Calculated properties

Task: estimate the DFT (PBEsol) result for KCu3O2 in P2 (remark: doubtful).
Answer: reciprocal of the direction-averaged inverse hole effective mass 2.138 m₀